Computed values

SrInAlO$_4$ (#91); r²SCAN; E$_{form}$: -2.52 eV atom⁻¹
Mn2PbAs2 (I4/mmm); r²SCAN; total magnetic moment per atom: 0.00 μB/atom
Ru3WO8 (Immm); r²SCAN; atomic volume: 10.8 Å³/atom
Li$_3$CrTi$_4$N$_8$ (#12); GGA-PBEsol (remark: the magnetic order is undecided); maximum on-site magnetic moment: 0.16 Bohr magnetons; magnetisation μ$_{0M}$: 0.01 T; abs(P(E$_F$)): 11 %
Mn$_6$WO$_{12}$ (#148); r²SCAN; shear modulus: 86 GPa; elastic modulus: 222 GPa
NiTeO4 (P21/c), start: HSE06; spin-polarised G0W0 from HSE06; onset of empty d states above E$_C$ in HSE06-based G0W0: 2.78 eV
CoHf$_2$O$_5$ (#36); r2SCAN+U; E$_{form}$: -3.17 eV atom⁻¹
Ti5CrB9 (Cmcm); r²SCAN; maximum on-site magnetic moment: 0.72 Bohr magnetons; magnetisation μ$_{0M}$: 0.00 T; abs(P(E$_F$)): 0.00 %; energy by which FM order is favored over the best competing order: -8 meV per magnetic atom
InAlO$_3$ (#161); r2SCAN+rVV10; total magnetic moment per atom: 0.00 μB/atom
TiRuTeO$_7$ (#14); r2SCAN+rVV10; E$_{form}$: -1.79 eV atom⁻¹
Nb3SbS6 (R3m); r2SCAN+rVV10 (remark: the magnetic order is undecided); maximum on-site magnetic moment: 0.09 Bohr magnetons; magnetisation μ$_{0M}$: 0.01 T; abs(P(E$_F$)): 6 %; energy by which FM order is favored over the best competing order: 3 meV per magnetic atom
BaZnSbTe$_4$ (#14); r²SCAN; density: 5.56 g/cm3; energy relative to competing phases: 36 meV per atom; energy of cohesion: 2.95 eV atom⁻¹
InMoO (#147); r²SCAN; atomic volume: 17.1 Å³/atom
MgBeSi$_2$ (210) surface (#137); r²SCAN; surface energy γ: 0.92 J m⁻²
CuSiF$_6$ (#2); r2SCAN+U; E$_{form}$: -2.83 eV atom⁻¹
NaSr$_5$Ni$_5$O$_{15}$ (#1); r2SCAN+U; maximum on-site magnetic moment: 0.92 Bohr magnetons; magnetisation μ$_{0M}$: 0.04 T
LiGaTe$_2$ (#92); r²SCAN; total magnetic moment per atom: 0.00 μB/atom
Zn$_2$Ga$_3$Ge$_5$ (#139); r²SCAN; atomic volume: 20.1 Å³/atom
K$_3$TiMn$_2$As$_3$S (11$\bar{1}$) surface (#8); r2SCAN+rVV10 (remark: may be polar); surface energy γ: 0.54 J m⁻²
Be2PN3 (Cmc21); r²SCAN; shear modulus: 195 GPa; elastic modulus: 456 GPa
Au$_2$RuO$_5$ (#74); r2SCAN+rVV10; total magnetic moment per atom: 0.00 μB/atom
V$_2$MoSe$_6$ (#156); r2SCAN+rVV10 (remark: the magnetic order is undecided); maximum on-site magnetic moment: 1.04 Bohr magnetons; magnetisation μ$_{0M}$: 0.00 T; energy by which FM order is favored over the best competing order: 0.0 meV per magnetic atom
TaWO$_5$ (#15); r2SCAN+U; density: 8.67 g/cm3; energy relative to competing phases: 29 meV per atom
MoMn$_4$C$_2$ (#15), u: 6.4, double counting: fixed, bands: r2scan, kelvin: 600; r2SCAN+DMFT at 600 K with U = 6.4 eV and a fixed double counting, paramagnetic; calculated paramagnetic-phase band gap from dynamical mean-field theory: 0.0 eV; maximum persistent local magnetic moment along one axis in the paramagnetic state (DMFT): 1.91 Bohr magnetons; largest equal-time local moment ⟨m_z²⟩^(1/2) from dynamical mean-field theory (DMFT): 2.71 Bohr magnetons